| Compound | Case | Theory | Remark | Result |
|---|---|---|---|---|
| V_O with added N near the a-SiO2/a-InGaZnO4 interface | 3.3 Å deep in a-InGaZnO4, measured from interface 1 | DFT (r2SCAN) | one site in one model; the glass itself may hold the carrier; the passivant doesn't stay bonded at the defect; includes a wider rearrangement of the stack; an unsure charge correction; its depth differs with its charge; the same calculation in HSE06 missed its lab check | defect level (+4/+1) above EV of a-InGaZnO4 1.16 eV |
| O vacancy with 2 added H atoms near the amorphous Al2O3/amorphous InGaZnO4 interface | 0.2 Å deep in a-InGaZnO4, measured from interface 1 | HISS | one site in one model; the glass itself may hold the carrier; the passivant doesn't stay bonded at the defect; an unsure charge correction; its depth differs with its charge; the same calculation in HSE06 missed its lab check | defect level (+4/+2) above EV of a-InGaZnO4 3.02 eV |